PBE+D3 predicts that a neutral S-on-Sb antisite (S_Sb) (next to 2 S and 4 Te) in a sheet of ordered Sb2S1.5Te1.5 (simulation box of 20 atoms) (remark: doubtful) has a work function Φ of 6.12 eV.

HSE06@PBE gives Cs4Si2As3P (space group Cm) a calculated Eg of 1.84 eV.

When NaF (Fm-3m) is measured, the band gap is 12.0 eV (rock-salt, approximate). GW (G0W0@PBE) gives rock salt NaF (space group Fm-3m) a calculated Eg of 10.73 eV.

PET-OMat-S (machine-learned potential) predicts that ordered HgS0.5Se0.5 (space group P3m1) has a C44 of 12.98 GPa, a Poisson's ratio (Hill) of 0.351, a longitudinal wave velocity of the polycrystalline aggregate of 2.956 km s⁻¹, a transverse elastic wave velocity in the polycrystal of 1.415 km s⁻¹ and a Debye temperature (elastic) of 154.3 K.

GGA-PBEsol predicts that a substitutional Ca impurity at the Sc site (Ca_Sc) in CuScOTe (space group Pmm2) (12.5% Ca substitution) has an a-axis lattice constant of 3.831 Å, a lattice parameter b of 4.113 Å, a c of 4.582 Å, a mean dopant-site bond length (CN = 2) of 2.203 Å and a ΔV_atom/V_atom of 1.981 %.

GGA-PBE predicts that HgZn3Cd4Se8 (space group Cm) has an average distance d_avg from Hg to the 4 nearest atoms of 2.687 Å and an average distance d_avg from Zn to the 4 nearest atoms of 2.508 Å.

DFT-LDA predicts that NiCoPt2Ir4Si8 (space group Cm) has a heat of formation of -0.73 eV per atom.

GGA-PBE gives a neutral As interstitial (As_i) in ordered NbAs0.375P0.625 (space group Cm) (simulation box of 32 atoms) an electronic density of states near the Fermi level (within about 0.4 eV) of 0.404 states/eV per atom.

DFT-LDA gives LuScSbBi (space group R3m) an electronic density of states near the Fermi level (within about 0.2 eV) of 0.183 states/eV per atom and an avg. Fermi velocity vF of 6.587 10⁵ m/s.

GGA-PBEsol predicts that Mo has an electronic density of states near the Fermi level (within about 0.2 eV) of 0.625 states/eV per atom and an avg. Fermi velocity vF of 8.000 10⁵ m/s.

GGA-PBEsol gives a substitutional Al impurity at the Ge site (Al_Ge) in ordered RuGe0.5Si0.5 (space group P4/mmm) (site fraction 1/8) an a-axis lattice constant of 2.948 Å, a c of 5.927 Å, a mean dopant-site bond length (CN = 8) of 2.597 Å and a ΔV_atom/V_atom of -0.256 %.

GGA-PBE gives a substitutional Re impurity at the Ta site (Re_Ta) in NbTaLi2O6 (space group R3) (site fraction 1/4) (remark: doubtful: it includes the strain energy of another functional's geometry) a substitutional energy of 5.48 eV.